Q: What does r2SCAN+rVV10 shifted to the HSE06 gap give for Cs2AgBi (Cmcm)?
A: The refractive index at long wavelengths is 2.74, the electronic permittivity is 7.51, the refractive index at 589 nm is 4.04, the birefringence at long wavelengths is 0.452, the birefringence at 589 nm is 1.499 and the onset of direct absorption at 1 per μm is 1.85 eV.

Task: estimate the r2SCAN+rVV10 shifted to the HSE06 gap result for Rb2PaPu2Se6 (C2/m).
Answer: refractive index at long wavelengths 2.16, electronic permittivity 4.67, refractive index at 589 nm 2.36, birefringence at long wavelengths 0.255, birefringence at 589 nm 0.557 and onset of direct absorption at 1 per μm 2.23 eV

Q: What does r2SCAN+rVV10 shifted to the HSE06 gap give for Cs2PtVS4 (Fddd)?
A: The refractive index at long wavelengths is 2.83, the electronic permittivity is 8.03, the refractive index at 589 nm is 2.71, the birefringence at long wavelengths is 0.530, the birefringence at 589 nm is 0.962 and the onset of direct absorption at 1 per μm is 1.00 eV.

Task: estimate the r2SCAN+rVV10 shifted to the HSE06 gap result for RaAsH (R3m).
Answer: refractive index at long wavelengths 2.45, electronic permittivity 6.01, refractive index at 589 nm 2.92, birefringence at long wavelengths 0.116, birefringence at 589 nm 0.288 and onset of direct absorption at 1 per μm 1.90 eV

Task: estimate the r2SCAN shifted to the HSE06 gap result for TiO2 (Pbcn).
Answer: refractive index at long wavelengths 2.43, electronic permittivity 5.92, refractive index at 589 nm 2.55, birefringence at long wavelengths 0.094, birefringence at 589 nm 0.103 and Abbe number 17
Experiment gives TiO2 (phase not stated) a refractive index of 2.71 (average index). Experiment gives TiO2 (rutile, P42/mnm) an electronic permittivity of 7.3 (square of refractive index) and a size of the birefringence of 0.287 (at 589 nm).

Q: What does r2SCAN+U shifted to the HSE06 gap give for Cs2NaTiF6 (C2/m)?
A: The refractive index at long wavelengths is 1.51, the electronic permittivity is 2.28, the refractive index at 589 nm is 1.52, the birefringence at long wavelengths is 0.002, the birefringence at 589 nm is 0.002 and the Abbe number is 76.

Q: What does r2SCAN+rVV10 shifted to the HSE06 gap give for C18H28N4O2S2Si (P-1)?
A: The refractive index at long wavelengths is 1.74, the electronic permittivity is 3.02, the refractive index at 589 nm is 1.78, the birefringence at long wavelengths is 0.201, the birefringence at 589 nm is 0.233 and the Abbe number is 21.

Task: estimate the r2SCAN+U+rVV10 shifted to the HSE06 gap result for ZnV2Cl6 (C2/m).
Answer: refractive index at long wavelengths 1.89, electronic permittivity 3.57, refractive index at 589 nm 1.92, birefringence at long wavelengths 0.080, birefringence at 589 nm 0.092 and Abbe number 35